{"compound": "YZr2N3", "space_group": "I4/mmm", "system": "spin-orbit: if heavy", "method": "anisotropic Eliashberg theory in r²SCAN", "superconducting transition temperature from anisotropic Eliashberg theory in r2SCAN, including any correction for spin-orbit coupling [K]": 13.4}